Simulation summary

Cd9O2S7 [P-4m2], carriers: electrons by HSE06 with spin-orbit coupling where it matters, over all directions -> electron effective mass 0.39 m_e
TeO3 [P321, #150], carriers: electrons by HSE06 with spin-orbit coupling where it matters, over all directions -> electron effective mass 0.46 m_e
MgZnIn2N2S2 [Pca2_1, #29], carriers: electrons by HSE06 with spin-orbit coupling where it matters, over all directions -> electron effective mass 0.22 m_e
PbHg3CdZn4Sn3O16 [P1, #1], carriers: electrons by HSE06 with spin-orbit coupling where it matters, over all directions -> electron effective mass 0.21 m_e
Zn2SnGeN4 [Pmn2_1, #31] by HSE06 with spin-orbit coupling where it matters, over all directions -> electron effective mass 0.18 m_e
TlInO2(OH)2 [Pm, #6] by HSE06 with spin-orbit coupling where it matters, over all directions -> electron effective mass 0.25 m_e
wurtzite-derived CdGeN2, carriers: electrons by HSE06 with spin-orbit coupling where it matters -> electron effective mass 0.19 m_e
In3GaN4 [I-42m] by HSE06 with spin-orbit coupling where it matters, over all directions -> electron effective mass 0.10 m_e
HgCd2ZnS4 [Pmn2_1, #31], carriers: electrons by HSE06 with spin-orbit coupling where it matters, over all directions -> electron effective mass 0.17 m_e
CdIn3GeN5 [C222_1, #20], carriers: electrons by HSE06 with spin-orbit coupling where it matters, over all directions -> electron effective mass 0.11 m_e
Mg3Zn3In2N2S6 [Pca2_1, #29], carriers: electrons by HSE06 with spin-orbit coupling where it matters, over all directions -> electron effective mass 0.31 m_e